Calculated properties

| Compound | System | Method | Remark | Lower bound on log10(r_uptake on Ru(0001) / r_uptake on SiOCH) at 250 °C | Lower bound on log10(r_uptake on Ru(0001) / r_uptake on SiOCH) at 350 °C | Upper limit of log10 of the uptake rate on Ru(0001) over that on SiOCH at 250 °C | Upper limit of log10 of the uptake rate on Ru(0001) over that on SiOCH at 350 °C |
|---|---|---|---|---|---|---|---|
| uncovered Ru(0001) compared with a SiOCH surrogate, methylated amorphous SiO2 carrying 2.8 Si-bound CH3 and 1.4 OH per nm² | initial uptake of tricarbonyl(trimethylenemethane)ruthenium after the inhibitor 3-hexyne (100 Pa; a full layer wherever it stays), precursor partial pressure 10 Pa | transition-state theory on rev-vdW-DF2//r2SCAN+rVV10 (no better than guessing on published processes) | this method missed its lab check on sticking probabilities; first steps on ideal surfaces, not a film's selectivity; one patch of a glass that a learned potential made; the limits are for a further step that takes 1 s or no time; the slab may have a lower form; this approach missed its lab check on selectivity; uptake on Ru(0001) is rough; uptake on SiOCH may be too low | -11.5 | -9.7 | -9.1 | -5.6 |